DFT results

- BiSbSTe2, sheet: DFT (PBEsol) lattice parameter a 4.158 Å, unit-cell parameter b 7.221 Å, vertical distance between the top and bottom atoms 6.936 Å
- YScInN3 (space group P3m1), Sr substituting for Sc, 1 in 4: r2SCAN meta-GGA lattice parameter a 3.389 Å, lattice parameter c 8.099 Å, mean distance between the dopant and its 6 nearest neighbours 2.477 Å, relative change in volume per atom 4.001 %
- Cu3AgO2 (space group #166): DFT (PBE) (remark: doubtful) lattice parameter a 5.769 Å, lattice parameter c 9.207 Å, average bond length from Ag to its 2 closest atoms 2.266 Å
- InBi (space group #129): DFT (PBEsol) lattice parameter a 4.893 Å, lattice parameter c 4.868 Å; vs lab value: a = 5 Å (tetragonal PbO (B10) type, X-ray diffraction)